1. diffusion of the Ni vacancy along the coincidence interface of NiAl(110) with bcc Ta(110), coincidence lattice with 2:3 surface cells, θ = 0°, ε(Ta) = 0.1%, 0.1%: r²SCAN (remark: this method missed its lab check; an idealized interface) migration barrier along [001] 1.44 eV
2. In-Ga-Zn oxide (amorphous, 5:1:3 metal atomic ratio), O atom (bonded to 1 In and 3 Zn at 1.96 to 2.24 Å), quenched sample no. 3, free of defects: LAK on r2SCAN geometries (remark: such values missed their lab check; a learned potential made the glass) ¹⁷O quadrupolar coupling constant C_Q 3.11 MHz